Computed values

PET-OMat-S (machine-learned potential) predicts that monoclinic Ti$_{3}$TaMn$_{4}$ (space group C2/m, no. 12) has an enthalpy of formation of -0.3 eV/atom.